Computed values

Calculations on cadmium nitride [C2/m] with DFT-HSE06 yield a calculated band gap of 0.0 eV.

With DD-r²SCANH, we obtain for InGa₄P₂As₃ [R3m] (at a pressure of 4 GPa) a calculated band gap of 1.8 eV.

Calculations on Rh2LiSi2 [P4/mbm] with DFT-HSE06 yield a calculated band gap of 0.0 eV.

With DFT-HSE06, we obtain for GaAl₂PSb₂ [P3m1] (under biaxial strain of +1.2% in the (0001) plane) a calculated band gap of 0.2 eV.